LDA run on BaO6PbZr2 in R3 (remark: doubtful: it includes the strain energy of another functional's geometry) finished: enthalpy of mixing ΔH_mix from the R-3 end members PbZrO3 and BaZrO3 = -6.434 meV per atom